Calculated properties

Calculations on Br_Se (site 4 of 4) in monoclinic KLaGeSe4 (P21) (1 out of 16) with r2SCAN+rVV10+SOC (remark: doubtful: it includes the strain energy of another functional's geometry) yield a substitutional energy of 0.36 eV. Calculations on Ta substituting for Sr in SrCa2Ga2 (I4/mmm) (1 in 5) with PET-MAD-S 1.6 (machine-learned potential) yield a substitutional energy of 4.48 eV. With MACE-MPA-0 (machine-learned potential), we obtain for Ag_Mo (8-fold site) in rhombohedral Nb3WMo2Co7 (R3m) (1 out of 8) a substitutional energy of 2.00 eV. With DFT-PBEsol, we obtain for Pt_Au (5-fold site) in tetragonal La2PdAu3Ge4 (P4mm) (1 out of 12) a substitutional energy of -1.05 eV.